Simulation summary

NiC₂N₂SeS (Cm, monoclinic), +1.5% uniaxial strain along [010] by hybrid DFT (HSE06) -> largest local spin magnetic moment μ_spin 1.554 Bohr magnetons